Simulation summary

clean RuAl(110), surface Ru atom (bonded to 6 Al and 4 Ru, and to C of the adsorbate; 0.1 Å above the adsorbate-free surface's top heavy atom; one of 2 alike) beside reacted Mo(CO)6 (split into C5MoO5 (on Al and Ru) and CO (on Al and Ru)), 1.00 nm⁻² coverage by r2SCAN+rVV10 (remark: other products may be lower) => shortest bond length Ru-Al 2.55 Å, longest bond length Ru-Al 2.66 Å, shortest bond length Ru-Ru 2.91 Å, longest bond length Ru-Ru 3.07 Å, bond length Ru-C (to the adsorbate) 2.13 Å